Simulation summary

When the reaction N-AlCl2* + NH2 → N-AlCl(NH2)* + Cl (ligand's substitution by a radical; following N-H* + AlCl3 → N-AlCl2* + HCl; the grafted Al is bonded to one N and two NH2 of the surface) on AlN(10-10), with one NH2 on each top Al and one H on each top N (0.93 nm² cell) is calculated with transition-state theory on RPBE//r2SCAN+rVV10 (remark: not checked against measurements; a barrierless path may exist; the products lie above the transition state), the common logarithm of the reaction rate in s⁻¹ per open site under 1 Torr of reactant gas at 100 °C is -6.3, the common logarithm of the reaction rate in s⁻¹ per open site under 1 Torr of reactant gas at 200 °C is -4.3, the common logarithm of the reaction rate in s⁻¹ per open site under 1 Torr of reactant gas at 300 °C is -3.0 and the common logarithm of the reaction rate in s⁻¹ per open site under 1 Torr of reactant gas at 400 °C is -2.1. When neutral hydrolysis in water of the Si–C linkage in SiF3–CH2Cl (cluster model of a low-k film as made or after plasma exposure) (microsolvated by 3 additional waters, in pure water, associative channel) is calculated with r2SCAN-D4/SMD//B3LYP-D4 (remark: this method missed its lab check; no saddle was found, so a constrained structure stands in for it), the G_rel of the 1st TS (forming Si–O bond, 25 °C, zero at separated reactants) is 20.0 kJ/mol. We ran r2SCAN+rVV10//rev-vdW-DF2 on SiClI3* dissociation to SiClI2* and I* on Mo/Si-terminated t-MoSi2(110) (remark: the same calculation in rev-vdW-DF2 missed its lab check; the barrier may be too low, as DFT didn't follow the whole path) and found that its forward activation barrier from the adsorbed reactant is 0.32 eV and its ETS − E(gas-phase reactant) is -2.69 eV. We ran DFT-r2SCAN on an O atom (bonded to 2 In and 2 Ga; 3.42 Å from the defect) at interstitial H (charge -1; as a hydroxyl; nearest metals Ga at 2.3 Å, Ga at 2.5 Å, In at 2.5 Å, Ga at 2.9 Å and In at 3.0 Å) in amorphous indium gallium oxide with an atomic In:Ga ratio of 1:2 (remark: not checked against measurements; a learned potential made the glass; metals trap two of the electrons, and in HSE06 such forms are almost never as stable as charge +1; includes a lasting rearrangement of the glass; without the cell's charged background, about 0.2 eV higher per unit of positive charge; with the core hole its sign may differ) and found that its ΔEB(O 1s, initial state) with respect to the pristine-film O average is -0.05 eV and its O 1s binding energy shift without final-state effects, relative to the same atom in the absence of the defect is 0.26 eV. When CCCHCCF2 adsorbed on Al/Cu-terminated θ-CuAl2(101) is calculated with rev-vdW-DF2, the shortest interfacial C–Al bond, adsorbate C to surface Al is 1.97 Å, the shortest interfacial C–Cu bond, adsorbate C to surface Cu is 2.20 Å, the max. C-C bond length (adsorbate) is 1.47 Å, the d(C–H) in the adsorbate is 1.09 Å and the d(C–F) in the adsorbate is 1.33 Å. When a Ga atom (bonded to 5 O; 3.98 Å from the defect) at an O vacancy holding one H (charge +1; as H on metal; the missing O was bonded to 1 In, 1 Ga and 1 Zn; nearest metals Ga at 1.9 Å, In at 2.1 Å, Zn at 2.2 Å, Ga at 3.5 Å and Zn at 3.6 Å) in amorphous indium gallium zinc oxide with an atomic ratio of In:Ga:Zn = 1:4:1 is calculated with HSE06 on r2SCAN geometries (remark: such values missed their lab check; a learned potential made the glass; the sign means little, as η is near 1), the ⁷¹Ga NMR quadrupolar coupling parameter C_Q is -19.2 MHz. We ran RPBE on rescaled rev-vdW-DF2 geometries on F migration (outward) at ZrSi2(021) (Si termination) (axis convention c < a < b, Γ_F = 1.6 nm⁻², subsurface (0–2.58 Å) to surface, between the most stable sites) (remark: not checked against measurements) and found that its ZPE-uncorrected overall barrier is 0.27 eV. We ran r2SCAN+rVV10 on a top Al atom (originally bonded to 3 F and 3 O) carrying 2 C2H5 (the surface has 2 F fewer) on fluorinated α-Al2O3(0001), θ(F) = 10.2 nm⁻² (rebuilt surface geometry, in-plane cell area 1.37 nm²) (remark: a state may be metastable; the surface has many rebuilt forms, and lower ones may exist) and found that its displacement of the Al atom toward the vacuum is 0.81 Å. When a Hf atom (bonded to 5 O at 1.94 to 2.16 Å; 2.3 Å from the defect's centre; 1.0 Å into the orthorhombic Hf0.5Zr0.5O2 from the interface) at an O vacancy (charge +2; 0.6 Å into the amorphous SiO2 from the interface) in a stack of (100)-oriented orthorhombic Hf0.5Zr0.5O2 on amorphous SiO2 is calculated with DFT-HSE06 (remark: one small model of the interface; the alloy is an ordered stand-in; includes a wider rearrangement of the stack; atoms move off their sites), the ground-state intrinsic atomic orbital charge q_IAO of Hf is 1.60 e. We ran harmonic transition-state theory on RPBE//rev-vdW-DF2 on the reaction AlH(CH3)2* → Al(CH3)2* + H* on Al-terminated γ-TiAl(110) precovered with 8.8 Cl per nm² (1.37 nm² cell) (remark: the surface itself rearranges; the layer rearranges into a lower form than its reference; it may split as it lands; the layer has a lower arrangement that the search missed; counts from the reactant's rearranged layer; the top may be too high, as its layer is in a higher form than the reactant's; the search may have missed a lower arrangement of the layer; may include a further rebuilding of the surface; the layer is metastable) and found that its lg(k_fwd/s⁻¹) at 200 °C is 6.8, its lg(k_fwd/s⁻¹) at 300 °C is 7.8 and its lg(k_fwd/s⁻¹) at 400 °C is 8.6. When a free-standing (110)-cut membrane of rutile-structured TiO2 (P42/mnm) comprising 6 cationic layers (p(2×1), clean surfaces, 1 Mg on Ti sites plus 1 O vacancy per 38 Å², dopants one cation layer below the surface) is calculated with PBEsol on r2SCAN+rVV10 geometries (remark: not checked against measurements), the solution energy (taking up rock-salt MgO and giving off rutile TiO2) is 1.482 eV per Mg and the change in the vacuum level difference across the slab relative to the undoped slab (surface closer to the dopants minus surface farther away) is -0.65 eV. We ran RPBE on Cl on Al's site in Al3Y in P63/mmc (remark: not checked against measurements) and found that its formation energy relative to the most stable Cl site in the extreme Al-rich limit, where a native defect has zero formation energy is 0.17 eV. We ran RPBE//rev-vdW-DF2 on the elementary step AlH(CH3)2* → Al(CH3)2* + H* on NiAl(110) (Al/Ni termination) precovered with 3.0 ethylcyclopentadienyl (EtCp) per nm² (slab cell with a surface area of 1.64 nm²) (remark: the layer rearranges into a higher form than its reference, and a lower one may exist; the clean surface's cell may differ in width) and found that its ΔEa,app (covered − clean), with gas-phase reference states is 0.74 eV. When the reaction SiF(CH3)3* → SiF(CH3)2* + CH3* on W(110) is calculated with harmonic transition-state theory on rev-vdW-DF2 (remark: this method missed its lab check on barriers; a lower path, on which other bonds change too, may exist; only an estimate, as no saddle converged), the lg(k_fwd/s⁻¹) at 200 °C is -1.4, the lg(k_fwd/s⁻¹) at 300 °C is 0.9, the lg(k_fwd/s⁻¹) at 400 °C is 2.5, the lg(k_rev/s⁻¹) at 300 °C, site-normalised, unit coverages is -7.6 and the log10 of the reaction probability per gas-surface collision at 300 °C is -10.7. We ran ωB97X-D3(BJ) on the reactant complex of the gas-phase protolysis Ru(Me-amd)2(CO)2 + (CH3)3CNH2 → Ru((CH3)3CNH)(Me-amd)(CO)2 + HMe-amd (singlet; HMe-amd: N,N'-dimethylacetamidine, Me-amd: N,N'-dimethylacetamidinate) and found that its r_H–N (bond formed during the reaction) is 1.79 Å and its MBO of the H–N bond that forms in the reaction is 0.10. We ran harmonic transition-state theory on optB88-vdW//rev-vdW-DF2 on the reaction CH3OH* → CH3* + OH* on Ir(211) precovered with 1.6 (Cp) per nm² (1.82 nm² cell) (remark: the same calculation in rev-vdW-DF2 missed its lab check on clean surfaces' barriers) and found that its lg(k_fwd/s⁻¹) at 200 °C is -2.2, its lg(k_fwd/s⁻¹) at 300 °C is 0.5, its lg(k_fwd/s⁻¹) at 400 °C is 2.3, its lg(k_rev/s⁻¹) at 300 °C, site-normalised, unit coverages is -9.1 and its log₁₀ of the reaction probability per gas-surface collision at 300 °C, without blocking by the layer is -9.2.